First-principles data

compound & symmetry & functional & volume per atom [Å3/atom] \\
\hline
WNbS$_4$ & P$\bar{6}$m2 & r2SCAN+D3(BJ) & 18.6 \\